Simulation summary

r2SCAN, with a whole hole gives cesium hexafluoroplatinate(IV) (space group P-3m1, trigonal) (element: F, hole: whole) a first inflection point of the F K-edge with a full core hole of 683.9 eV, an energy of the first absorption maximum at the fluorine K edge in the full-core-hole (FCH) approximation of 684.3 eV, a X-ray absorption cross section at the first maximum of the fluorine K edge in the full-core-hole approximation of 0.678 Mb and a F K-edge XAS energy at maximum intensity, E<sub>max</sub> (FCH) of 684.3 eV.